Relaxed structures from a DFT study of Al(N(CH3)2)3 adsorbed on Al-terminated θ-CuAl2(001) precovered with 3.8 N(CH3)2 per nm²

They can include metastable forms and reference structures, such as a clean host or a free molecule. Learned potentials proposed many of the starting structures, and made any amorphous part.

A slab (Al81C20Cu30H60N10), relaxed in rev-vdW-DF2 with the first 60 atoms held:
201
Lattice="13.5152 0 0 0 13.5152 0 0 0 27.5" pbc="T T F"
Al 2.275 0.068 6
Al 5.474 0.428 6
Al 13.447 2.275 6
Al 3.131 2.635 6
Al 7.681 2.771 6
Al 10.88 3.131 6
Al 5.338 4.978 6
Al 8.537 5.338 6
Al 13.087 5.474 6
Al 2.771 5.834 6
Al 10.744 7.681 6
Al 0.428 8.041 6
Al 4.978 8.177 6
Al 8.177 8.537 6
Al 2.635 10.384 6
Al 5.834 10.744 6
Al 10.384 10.88 6
Al 0.068 11.24 6
Al 8.041 13.087 6
Al 11.24 13.447 6
Cu 0 0 7.218
Cu 9.461 1.352 7.218
Cu 5.406 2.703 7.218
Cu 1.352 4.055 7.218
Cu 10.812 5.406 7.218
Cu 6.758 6.758 7.218
Cu 2.703 8.109 7.218
Cu 12.164 9.461 7.218
Cu 8.109 10.812 7.218
Cu 4.055 12.164 7.218
Al 3.987 0.924 8.435
Al 7.186 1.284 8.435
Al 11.736 1.419 8.435
Al 1.419 1.779 8.435
Al 9.393 3.627 8.435
Al 12.591 3.987 8.435
Al 3.627 4.122 8.435
Al 6.826 4.482 8.435
Al 1.284 6.33 8.435
Al 4.482 6.69 8.435
Al 9.033 6.826 8.435
Al 12.232 7.186 8.435
Al 6.69 9.033 8.435
Al 9.889 9.393 8.435
Al 0.924 9.529 8.435
Al 4.122 9.889 8.435
Al 12.096 11.736 8.435
Al 1.779 12.096 8.435
Al 6.33 12.232 8.435
Al 9.529 12.591 8.435
Cu 0 0 9.653
Cu 9.461 1.352 9.653
Cu 5.406 2.703 9.653
Cu 1.352 4.055 9.653
Cu 10.812 5.406 9.653
Cu 6.758 6.758 9.653
Cu 2.703 8.109 9.653
Cu 12.164 9.461 9.653
Cu 8.109 10.812 9.653
Cu 4.055 12.164 9.653
Al 7.654 2.832 10.718
Al 13.113 5.468 10.731
Al 0.434 7.991 10.673
Al 5.042 8.187 10.723
Al 5.841 10.727 10.729
Al 10.371 10.892 10.743
Al 7.963 13.119 10.749
Al 2.28 0.069 10.787
Al 13.374 2.277 10.805
Al 3.137 2.603 10.767
Al 8.554 5.386 10.752
Al 2.815 5.833 10.805
Al 0.09 11.21 10.771
Al 11.191 13.495 10.825
Al 5.35 0.432 10.91
Al 10.858 3.132 10.881
Al 5.45 4.963 10.897
Al 10.709 7.698 10.89
Al 8.208 8.553 10.92
Al 2.634 10.358 10.885
Cu 9.391 1.443 12.071
Cu 10.844 5.37 12.145
Cu 2.781 8.066 12.116
Cu 12.185 9.431 12.1
Cu 8.112 10.839 12.091
Cu 13.431 0.087 12.213
Cu 5.318 2.645 12.238
Cu 1.334 4.098 12.178
Cu 3.968 12.16 12.221
Cu 6.934 6.739 12.264
Al 1.679 1.729 12.846
Al 11.887 11.807 12.81
Al 7.138 1.197 12.93
Al 8.863 3.835 12.916
Al 3.663 4.304 12.916
Al 12.605 7.016 12.867
Al 4.494 9.748 12.875
Al 1.592 11.888 12.944
Al 12.556 3.796 12.999
Al 4.618 6.741 13.037
Al 6.346 12.204 13.02
Al 0.886 9.12 13.109
Al 9.245 6.847 13.259
Al 10.044 9.924 13.326
Al 9.329 12.718 13.264
Al 6.96 9.017 13.39
Al 11.274 1.072 13.561
Al 1.639 6.298 13.584
Al 4.41 0.557 13.823
Al 6.407 4.508 13.804
N 2.622 1.313 14.516
N 1.28 10.533 14.46
N 11.997 2.646 14.584
H 0.407 1.84 14.844
H 3.392 10.522 14.784
H 12.701 10.604 14.842
H 1.006 13.467 14.949
N 10.097 0.088 14.969
H 3.851 2.987 15.019
H 10.109 3.576 14.955
H 8.587 1.589 15.102
H 11.64 7.934 15.133
H 11.565 6.153 15.249
N 9.666 7.124 15.229
C 2.006 0.225 15.324
C 2.458 10.299 15.324
H 2.629 12.838 15.299
C 2.928 2.493 15.369
H 2.123 3.246 15.364
H 0.004 4.924 15.429
N 1.688 6.168 15.447
N 7.25 9.11 15.4
C 0.14 10.658 15.39
N 5.125 0.189 15.544
H 6.157 2.022 15.514
C 13.077 2.152 15.459
C 11.029 3.294 15.491
H 5.935 10.773 15.499
H 7.668 11.2 15.517
H 11.54 12.138 15.468
H 4.224 5.312 15.646
C 11.097 7.088 15.593
H 6.364 7.178 15.572
Al 9.184 8.98 15.577
C 9.025 0.781 15.707
N 6.166 4.492 15.665
H 2.493 9.263 15.678
H 7.934 6.051 15.786
H 11.466 4.203 15.936
H 3.314 7.424 15.902
H 5.264 8.541 15.884
C 6.925 10.471 15.88
C 10.743 12.714 15.949
H 8.223 0.067 15.964
C 6.296 8.172 16.033
H 0.186 11.601 15.964
H 12.739 1.286 16.058
C 0.645 5.462 16.146
C 8.961 6.2 16.131
H 0.157 9.821 16.11
H 4.308 11.836 16.107
C 5.787 1.271 16.227
H 13.418 2.932 16.156
H 7.99 3.547 16.172
H 9.454 5.22 16.151
H 2.412 10.96 16.206
H 10.762 2.617 16.317
H 1.905 0.524 16.379
H 3.117 2.181 16.407
C 4.991 4.974 16.357
C 2.455 6.94 16.392
H 10.018 11.998 16.379
C 4.713 12.751 16.549
H 9.393 1.214 16.655
C 7.1 3.979 16.65
H 13.507 6.143 16.737
H 11.214 7.165 16.689
H 11.61 9.951 16.732
H 6.634 0.91 16.844
H 11.178 13.298 16.783
H 5.111 1.801 16.936
H 1.056 4.72 16.869
H 1.84 7.727 16.888
H 4.537 4.186 16.998
H 5.227 5.82 17.04
H 6.908 10.511 16.981
H 6.469 8.076 17.119
H 2.852 6.307 17.213
H 8.957 6.597 17.165
H 5.575 12.464 17.187
H 6.637 3.201 17.283
N 9.665 9.406 17.297
H 3.948 13.161 17.252
H 7.43 4.768 17.358
C 11.014 9.797 17.64
H 11.04 10.744 18.223
H 7.846 8.923 18.268
H 11.535 9.032 18.259
C 8.865 9.261 18.495
H 8.781 10.217 19.057
H 9.305 8.52 19.199

A slab (Al81C20Cu30H60N10), relaxed in rev-vdW-DF2 with the first 60 atoms held:
201
Lattice="13.5152 0 0 0 13.5152 0 0 0 27.5" pbc="T T F"
Al 2.275 0.068 6
Al 5.474 0.428 6
Al 13.447 2.275 6
Al 3.131 2.635 6
Al 7.681 2.771 6
Al 10.88 3.131 6
Al 5.338 4.978 6
Al 8.537 5.338 6
Al 13.087 5.474 6
Al 2.771 5.834 6
Al 10.744 7.681 6
Al 0.428 8.041 6
Al 4.978 8.177 6
Al 8.177 8.537 6
Al 2.635 10.384 6
Al 5.834 10.744 6
Al 10.384 10.88 6
Al 0.068 11.24 6
Al 8.041 13.087 6
Al 11.24 13.447 6
Cu 0 0 7.218
Cu 9.461 1.352 7.218
Cu 5.406 2.703 7.218
Cu 1.352 4.055 7.218
Cu 10.812 5.406 7.218
Cu 6.758 6.758 7.218
Cu 2.703 8.109 7.218
Cu 12.164 9.461 7.218
Cu 8.109 10.812 7.218
Cu 4.055 12.164 7.218
Al 3.987 0.924 8.435
Al 7.186 1.284 8.435
Al 11.736 1.419 8.435
Al 1.419 1.779 8.435
Al 9.393 3.627 8.435
Al 12.591 3.987 8.435
Al 3.627 4.122 8.435
Al 6.826 4.482 8.435
Al 1.284 6.33 8.435
Al 4.482 6.69 8.435
Al 9.033 6.826 8.435
Al 12.232 7.186 8.435
Al 6.69 9.033 8.435
Al 9.889 9.393 8.435
Al 0.924 9.529 8.435
Al 4.122 9.889 8.435
Al 12.096 11.736 8.435
Al 1.779 12.096 8.435
Al 6.33 12.232 8.435
Al 9.529 12.591 8.435
Cu 0 0 9.653
Cu 9.461 1.352 9.653
Cu 5.406 2.703 9.653
Cu 1.352 4.055 9.653
Cu 10.812 5.406 9.653
Cu 6.758 6.758 9.653
Cu 2.703 8.109 9.653
Cu 12.164 9.461 9.653
Cu 8.109 10.812 9.653
Cu 4.055 12.164 9.653
Al 2.316 0.064 10.742
Al 3.147 2.586 10.694
Al 10.965 3.071 10.723
Al 10.66 7.736 10.729
Al 4.958 8.23 10.663
Al 10.396 10.911 10.71
Al 11.25 13.416 10.728
Al 5.465 0.412 10.837
Al 5.289 4.993 10.782
Al 8.534 5.285 10.767
Al 13.086 5.491 10.8
Al 2.798 5.804 10.796
Al 0.41 8.026 10.792
Al 2.676 10.397 10.841
Al 5.82 10.771 10.769
Al 0.076 11.268 10.804
Al 8.006 13.072 10.769
Al 13.479 2.234 10.854
Al 7.684 2.718 10.867
Al 8.138 8.584 10.853
Cu 9.482 1.305 12.136
Cu 6.724 6.786 12.134
Cu 2.659 8.131 12.128
Cu 8.027 10.822 12.132
Cu 0.024 13.503 12.13
Cu 5.496 2.634 12.156
Cu 1.365 4.03 12.156
Cu 10.816 5.42 12.156
Cu 12.127 9.555 12.151
Cu 4.131 12.127 12.215
Al 1.789 1.673 12.868
Al 9.41 3.579 12.906
Al 12.516 3.736 12.91
Al 6.901 4.525 12.901
Al 1.214 6.322 12.941
Al 9.071 7.064 12.877
Al 12.221 7.266 12.918
Al 6.161 9.051 12.868
Al 0.929 9.742 12.877
Al 9.79 12.475 12.9
Al 7.164 0.84 12.982
Al 3.714 3.97 13.036
Al 4.379 6.71 13.012
Al 1.836 12.164 13.032
Al 11.679 1.049 13.196
Al 9.927 9.71 13.15
Al 4.201 0.824 13.371
Al 6.169 11.624 13.522
Al 3.672 9.928 13.65
Al 12.351 11.724 13.58
N 8.17 4.116 14.419
N 12.235 2.449 14.539
N 4.035 5.345 14.534
N 13.478 6.83 14.466
N 9.369 8.322 14.528
H 9.4 5.797 14.74
H 0.639 1.55 14.831
H 6.765 2.593 14.782
H 1.96 5.015 14.815
H 12.349 5.072 14.835
H 1.336 8.436 14.84
H 7.427 9.168 14.797
H 6.125 5.514 14.896
H 10.209 2.866 14.997
H 11.406 7.967 14.987
H 8.622 12.626 15.218
C 13.475 2.263 15.328
C 7.609 3.078 15.295
C 8.748 5.124 15.311
C 0.468 7.941 15.308
C 8.133 8.503 15.318
N 4.475 0.746 15.412
H 4.779 2.832 15.447
C 2.831 5.369 15.389
C 12.96 5.803 15.385
H 8.525 10.874 15.362
N 12.459 11.718 15.449
Al 6.366 0.274 15.503
H 8.357 2.318 15.544
C 11.171 2.75 15.512
H 0.503 3.21 15.47
C 5.187 5.397 15.457
H 7.611 7.553 15.506
C 10.429 7.965 15.487
H 13.213 8.704 15.52
N 3.339 9.697 15.493
N 6.631 11.869 15.478
H 3.641 12.319 15.528
H 10.661 10.661 15.635
H 3.095 2.323 15.714
H 4.869 8.267 15.662
H 1.667 10.947 15.717
C 8.089 11.805 15.735
H 0.59 12.999 15.655
H 2.493 0.13 15.824
H 7.968 5.696 15.841
H 2.627 6.368 15.797
C 4.151 2.083 15.942
H 0.257 5.281 15.918
H 10.265 6.981 15.95
C 3.527 13.301 16.002
H 11.382 3.669 16.087
H 5.249 4.503 16.097
H 9.38 4.646 16.08
H 5.102 6.27 16.125
H 11.062 1.919 16.231
H 7.234 3.511 16.238
H 2.958 4.673 16.239
H 12.308 6.257 16.15
H 13.239 1.84 16.317
H 0.825 7.544 16.274
C 4.043 8.695 16.255
H 10.481 8.705 16.3
H 8.369 8.961 16.293
C 2.329 10.314 16.322
C 11.401 11.18 16.262
C 13.31 12.545 16.262
H 4.903 11.01 16.35
H 3.37 7.873 16.577
C 5.969 11.117 16.563
H 9.089 0.762 16.654
H 6.395 10.108 16.653
H 1.694 9.563 16.837
H 8.287 11.899 16.815
H 10.857 11.977 16.822
H 12.736 13.366 16.752
H 4.3 2.151 17.032
H 11.777 10.461 17.026
H 2.769 10.932 17.138
H 0.274 11.977 17.089
H 3.666 13.195 17.093
N 7.03 0.781 17.156
H 4.478 9.099 17.196
C 8.423 0.945 17.51
H 6.124 11.637 17.527
H 8.647 1.968 17.893
H 5.165 0.667 18.157
H 8.728 0.239 18.314
C 6.213 0.935 18.342
H 6.228 1.974 18.745
H 6.57 0.278 19.165

A slab (Al81C20Cu30H60N10), relaxed in rev-vdW-DF2 with the first 60 atoms held:
201
Lattice="13.5152 0 0 0 13.5152 0 0 0 27.5" pbc="T T F"
Al 2.275 0.068 6
Al 5.474 0.428 6
Al 13.447 2.275 6
Al 3.131 2.635 6
Al 7.681 2.771 6
Al 10.88 3.131 6
Al 5.338 4.978 6
Al 8.537 5.338 6
Al 13.087 5.474 6
Al 2.771 5.834 6
Al 10.744 7.681 6
Al 0.428 8.041 6
Al 4.978 8.177 6
Al 8.177 8.537 6
Al 2.635 10.384 6
Al 5.834 10.744 6
Al 10.384 10.88 6
Al 0.068 11.24 6
Al 8.041 13.087 6
Al 11.24 13.447 6
Cu 0 0 7.218
Cu 9.461 1.352 7.218
Cu 5.406 2.703 7.218
Cu 1.352 4.055 7.218
Cu 10.812 5.406 7.218
Cu 6.758 6.758 7.218
Cu 2.703 8.109 7.218
Cu 12.164 9.461 7.218
Cu 8.109 10.812 7.218
Cu 4.055 12.164 7.218
Al 3.987 0.924 8.435
Al 7.186 1.284 8.435
Al 11.736 1.419 8.435
Al 1.419 1.779 8.435
Al 9.393 3.627 8.435
Al 12.591 3.987 8.435
Al 3.627 4.122 8.435
Al 6.826 4.482 8.435
Al 1.284 6.33 8.435
Al 4.482 6.69 8.435
Al 9.033 6.826 8.435
Al 12.232 7.186 8.435
Al 6.69 9.033 8.435
Al 9.889 9.393 8.435
Al 0.924 9.529 8.435
Al 4.122 9.889 8.435
Al 12.096 11.736 8.435
Al 1.779 12.096 8.435
Al 6.33 12.232 8.435
Al 9.529 12.591 8.435
Cu 0 0 9.653
Cu 9.461 1.352 9.653
Cu 5.406 2.703 9.653
Cu 1.352 4.055 9.653
Cu 10.812 5.406 9.653
Cu 6.758 6.758 9.653
Cu 2.703 8.109 9.653
Cu 12.164 9.461 9.653
Cu 8.109 10.812 9.653
Cu 4.055 12.164 9.653
Al 7.673 2.846 10.689
Al 13.117 5.47 10.716
Al 0.428 7.988 10.664
Al 5.051 8.222 10.721
Al 2.27 0.058 10.827
Al 13.371 2.268 10.781
Al 3.13 2.59 10.776
Al 8.555 5.392 10.753
Al 2.818 5.836 10.805
Al 5.858 10.795 10.799
Al 10.343 10.874 10.753
Al 0.085 11.201 10.78
Al 7.998 13.106 10.756
Al 11.198 13.471 10.811
Al 5.407 0.397 10.902
Al 10.876 3.138 10.859
Al 5.442 4.968 10.888
Al 10.691 7.698 10.89
Al 8.194 8.583 10.949
Al 2.629 10.34 10.857
Cu 9.47 1.436 12.064
Cu 10.85 5.374 12.137
Cu 2.786 8.069 12.111
Cu 12.153 9.412 12.1
Cu 13.445 0.047 12.226
Cu 5.311 2.638 12.199
Cu 1.349 4.128 12.183
Cu 8.034 10.895 12.17
Cu 3.983 12.119 12.168
Cu 6.938 6.721 12.259
Al 11.856 11.781 12.793
Al 7.214 1.254 12.854
Al 1.601 1.772 12.854
Al 8.916 3.81 12.885
Al 3.677 4.304 12.916
Al 12.619 6.982 12.865
Al 4.493 9.767 12.89
Al 1.629 11.8 12.943
Al 12.573 3.807 12.971
Al 4.63 6.745 13.033
Al 0.846 9.056 13.107
Al 9.234 6.802 13.281
Al 9.991 9.911 13.335
Al 6.269 12.335 13.317
Al 9.311 12.758 13.317
Al 6.942 8.976 13.413
Al 4.249 0.65 13.518
Al 11.357 1.063 13.561
Al 1.69 6.319 13.626
Al 6.447 4.411 13.747
N 2.601 1.273 14.518
N 1.253 10.436 14.471
N 12.026 2.687 14.567
H 12.68 10.667 14.781
H 0.855 0.073 14.945
H 0.474 2.002 14.889
H 10.107 3.572 14.908
H 3.303 9.933 14.865
N 10.222 0.092 14.99
H 3.874 2.903 15.035
N 5.291 13.378 15.044
H 2.397 12.747 15.13
H 6.56 1.566 15.201
H 8.728 1.585 15.182
H 11.594 6.174 15.225
H 11.592 7.953 15.157
C 1.897 0.199 15.275
N 9.654 7.061 15.255
C 2.958 2.415 15.405
C 11.048 3.365 15.441
N 7.238 8.982 15.428
C 2.341 10.045 15.39
C 0.099 10.649 15.362
H 11.613 12.078 15.416
C 13.112 2.276 15.475
H 2.17 3.184 15.463
H 13.447 5.142 15.472
N 1.717 6.236 15.496
H 6.417 7.016 15.523
N 6.231 4.294 15.609
C 11.09 7.074 15.603
Al 9.171 8.917 15.59
H 5.83 10.528 15.612
H 7.531 11.089 15.602
H 4.115 11.706 15.556
H 4.311 5.141 15.674
C 9.222 0.814 15.786
C 5.978 0.884 15.836
H 11.458 4.32 15.803
H 7.966 5.91 15.818
H 5.279 8.331 15.891
H 2.102 9.083 15.859
H 0.199 11.582 15.946
C 10.867 12.683 15.933
H 8.091 3.386 16.012
H 3.479 7.286 15.971
C 6.321 7.987 16.024
C 6.847 10.301 15.961
C 4.623 12.541 16.043
H 8.464 0.1 16.146
H 12.808 1.411 16.093
H 0.023 9.809 16.075
H 13.396 3.093 16.153
H 9.52 5.172 16.229
C 0.632 5.594 16.192
C 8.979 6.124 16.172
H 2.454 10.793 16.194
H 10.826 2.749 16.324
H 1.896 0.418 16.355
H 5.252 1.502 16.392
H 3.173 2.056 16.425
C 5.091 4.772 16.353
H 10.125 11.998 16.384
C 7.185 3.722 16.535
C 2.619 6.812 16.462
H 6.645 0.423 16.584
H 3.898 13.114 16.647
H 9.665 1.283 16.683
H 11.218 7.127 16.698
H 0.055 6.304 16.829
H 11.555 10.005 16.762
H 5.36 12.144 16.762
H 11.362 13.237 16.755
H 0.994 4.791 16.875
H 4.644 3.975 16.989
H 6.762 2.859 17.087
H 5.36 5.595 17.051
H 2.114 7.575 17.099
H 6.499 7.854 17.105
H 6.858 10.309 17.065
H 3.005 6.051 17.173
H 8.937 6.545 17.195
H 7.49 4.448 17.319
N 9.642 9.349 17.315
C 10.975 9.781 17.666
H 11.535 9.009 18.242
H 7.857 8.738 18.278
H 10.966 10.698 18.295
C 8.863 9.111 18.511
H 8.742 10.035 19.119
H 9.342 8.359 19.178

A slab (Al81C20Cu30H60N10), relaxed in rev-vdW-DF2 with the first 60 atoms held:
201
Lattice="13.5152 0 0 0 13.5152 0 0 0 27.5" pbc="T T F"
Al 2.275 0.068 6
Al 5.474 0.428 6
Al 13.447 2.275 6
Al 3.131 2.635 6
Al 7.681 2.771 6
Al 10.88 3.131 6
Al 5.338 4.978 6
Al 8.537 5.338 6
Al 13.087 5.474 6
Al 2.771 5.834 6
Al 10.744 7.681 6
Al 0.428 8.041 6
Al 4.978 8.177 6
Al 8.177 8.537 6
Al 2.635 10.384 6
Al 5.834 10.744 6
Al 10.384 10.88 6
Al 0.068 11.24 6
Al 8.041 13.087 6
Al 11.24 13.447 6
Cu 0 0 7.218
Cu 9.461 1.352 7.218
Cu 5.406 2.703 7.218
Cu 1.352 4.055 7.218
Cu 10.812 5.406 7.218
Cu 6.758 6.758 7.218
Cu 2.703 8.109 7.218
Cu 12.164 9.461 7.218
Cu 8.109 10.812 7.218
Cu 4.055 12.164 7.218
Al 3.987 0.924 8.435
Al 7.186 1.284 8.435
Al 11.736 1.419 8.435
Al 1.419 1.779 8.435
Al 9.393 3.627 8.435
Al 12.591 3.987 8.435
Al 3.627 4.122 8.435
Al 6.826 4.482 8.435
Al 1.284 6.33 8.435
Al 4.482 6.69 8.435
Al 9.033 6.826 8.435
Al 12.232 7.186 8.435
Al 6.69 9.033 8.435
Al 9.889 9.393 8.435
Al 0.924 9.529 8.435
Al 4.122 9.889 8.435
Al 12.096 11.736 8.435
Al 1.779 12.096 8.435
Al 6.33 12.232 8.435
Al 9.529 12.591 8.435
Cu 0 0 9.653
Cu 9.461 1.352 9.653
Cu 5.406 2.703 9.653
Cu 1.352 4.055 9.653
Cu 10.812 5.406 9.653
Cu 6.758 6.758 9.653
Cu 2.703 8.109 9.653
Cu 12.164 9.461 9.653
Cu 8.109 10.812 9.653
Cu 4.055 12.164 9.653
Al 5.525 0.38 10.696
Al 5.28 5.026 10.692
Al 13.114 5.478 10.714
Al 0.424 8.012 10.714
Al 4.992 8.186 10.737
Al 5.816 10.725 10.732
Al 10.39 10.913 10.715
Al 11.215 13.447 10.72
Al 2.28 0.063 10.824
Al 3.141 2.579 10.79
Al 7.668 2.823 10.798
Al 8.53 5.34 10.817
Al 10.774 7.7 10.822
Al 8.26 8.554 10.785
Al 2.552 10.363 10.785
Al 0.039 11.225 10.827
Al 13.425 2.276 10.881
Al 10.905 3.126 10.875
Al 2.713 5.858 10.852
Al 8.095 13.064 10.852
Cu 5.396 2.691 12.083
Cu 6.886 6.792 12.12
Cu 2.694 8.059 12.131
Cu 12.165 9.461 12.117
Cu 8.117 10.852 12.126
Cu 3.925 12.116 12.122
Cu 0.035 0.021 12.208
Cu 9.409 1.369 12.192
Cu 1.399 4.039 12.188
Cu 10.784 5.388 12.196
Al 7.084 1.081 12.89
Al 3.719 4.323 12.887
Al 12.554 6.991 12.883
Al 6.609 9.084 12.919
Al 4.202 9.827 12.922
Al 11.779 11.931 12.892
Al 1.725 1.702 12.972
Al 9.103 3.718 12.964
Al 9.212 7.136 12.957
Al 1.611 11.772 12.965
Al 11.65 1.359 13.101
Al 12.674 4.049 13.087
Al 6.438 4.618 13.148
Al 4.61 6.794 13.071
Al 6.204 12.12 13.056
Al 4.375 0.754 13.173
Al 0.791 9.058 13.224
Al 10.021 9.852 13.219
Al 1.556 6.259 13.595
Al 9.253 12.645 13.566
N 12.166 2.715 14.547
N 7.79 4.152 14.543
N 3.037 1.265 14.568
N 9.614 8.433 14.568
N 1.202 10.467 14.579
H 8.194 6.216 14.802
H 0.425 1.589 14.872
H 7.219 2.113 14.917
H 3.857 3.222 14.895
H 10.383 3.829 14.876
H 11.681 7.956 14.863
H 12.654 10.968 14.868
H 2.357 12.792 14.889
H 7.57 8.994 14.966
H 3.228 9.846 14.967
C 13.227 2.205 15.44
C 11.121 3.247 15.447
C 8.107 5.304 15.411
C 10.75 8.057 15.442
C 0.068 10.856 15.449
N 9.079 12.539 15.425
C 2.662 0.159 15.47
C 3.413 2.385 15.458
C 7.474 3.037 15.462
N 1.681 6.322 15.458
C 8.513 8.773 15.496
C 2.302 10.112 15.506
H 7.091 11.844 15.561
H 13.127 5.996 15.688
H 3.752 6.668 15.652
H 11.071 13.151 15.722
H 0.25 3.029 15.938
H 10.609 2.435 15.989
H 2.539 2.771 16.012
H 9.042 5.149 15.977
H 10.551 7.104 15.965
H 0.274 11.807 15.972
H 1.83 0.446 16.137
H 8.332 2.809 16.118
H 6.607 3.294 16.098
H 7.293 5.483 16.136
H 2.02 9.233 16.112
H 8.769 9.667 16.09
H 3.522 13.376 16.097
H 12.789 1.549 16.215
H 4.172 2.053 16.189
H 11.569 3.939 16.185
H 8.312 7.932 16.187
H 10.919 8.841 16.204
H 13.402 10.074 16.21
H 2.539 10.95 16.184
C 7.852 12.371 16.164
C 0.534 6.035 16.292
C 2.883 6.35 16.254
C 10.129 13.034 16.286
H 5.501 9.798 16.448
H 7.396 13.337 16.491
H 9.881 0.506 16.744
H 3.137 5.356 16.694
H 5.593 8.04 16.71
H 0.63 5.063 16.831
H 0.392 6.81 17.079
H 2.788 7.055 17.109
H 8.018 11.774 17.084
H 10.328 12.342 17.134
C 5.399 9.001 17.214
H 4.337 8.999 17.541
H 5.614 5.071 17.897
H 7.987 4.416 18.192
N 6.308 9.208 18.326
H 6.142 11.329 18.29
H 9.069 10.346 18.458
H 5.039 6.554 18.702
H 10.685 9.639 18.726
C 5.769 5.736 18.772
N 7.127 6.252 18.822
H 9.13 5.583 18.901
Al 7.501 8.005 18.9
C 8.105 5.19 18.975
C 6.065 10.475 18.992
C 9.689 9.808 19.189
H 5.048 10.513 19.436
N 9.061 8.56 19.58
H 5.525 5.14 19.676
H 6.79 10.64 19.804
H 8.007 4.672 19.952
H 9.848 10.48 20.058
H 10.848 7.55 20.151
C 9.855 7.837 20.556
H 9.345 6.92 20.881
H 10.042 8.453 21.459
